{"formula": "gaseous SiH2(OMe2)", "case": "name: (dimethyl ether)dihydridosilicon", "xc": "binary-encounter-Bethe (BEB) theory on Hartree-Fock orbitals with an ωB97M-V threshold", "remark": "this method missed its lab check", "total electron ionization (EI) cross-section maximum [Å²]": 11.7}
{"formula": "gaseous MoO2ClBr", "case": "name: bromochlorodioxomolybdenum", "xc": "binary-encounter-Bethe (BEB) theory on G0W0 levels//ωB97X-D3(BJ)", "remark": "not checked against measurements", "total electron ionization (EI) cross-section maximum [Å²]": 14.0, "peak position of the electron-impact ionization cross section [eV]": 79}
{"formula": "gaseous SnF4(py)", "case": "name: tetrafluoro(pyridine)tin", "xc": "binary-encounter-Bethe (BEB) theory on G0W0 levels//ωB97X-D3(BJ)", "remark": "this method missed its lab check", "total electron ionization (EI) cross-section maximum [Å²]": 19.6}
{"formula": "gaseous V(vinyl)4", "case": "name: tetravinylvanadium", "xc": "binary-encounter-Bethe (BEB) theory on Hartree-Fock orbitals with an ωB97M-V threshold", "remark": "not checked against measurements", "total electron ionization (EI) cross-section maximum [Å²]": 23.3, "peak position of the electron-impact ionization cross section [eV]": 74}
{"formula": "gaseous CHF=CF", "case": "name: 1,2-difluorovinyl radical", "xc": "binary-encounter-Bethe (BEB) theory on G0W0 levels//ωB97X-D3(BJ)", "remark": "this method missed its lab check", "total electron ionization (EI) cross-section maximum [Å²]": 6.16}
{"formula": "gaseous Sc(SH)", "case": "name: (sulfanyl)scandium", "xc": "binary-encounter-Bethe (BEB) theory on G0W0 levels//ωB97X-D3(BJ)", "remark": "not checked against measurements; a ground state's spin is unsure; spin-contaminated", "total electron ionization (EI) cross-section maximum [Å²]": 10.1, "peak position of the electron-impact ionization cross section [eV]": 54}
{"formula": "gaseous As(SMe)3", "case": "name: tris(methanethiolato)arsine", "xc": "binary-encounter-Bethe (BEB) theory on G0W0 levels//ωB97X-D3(BJ)", "remark": "this method missed its lab check", "total electron ionization (EI) cross-section maximum [Å²]": 26.4}
{"formula": "gaseous SnMe3(OPh)", "case": "name: trimethyl(phenoxo)tin", "xc": "binary-encounter-Bethe (BEB) theory on Hartree-Fock orbitals with an ωB97M-V threshold", "remark": "this method missed its lab check", "total electron ionization (EI) cross-section maximum [Å²]": 26.2}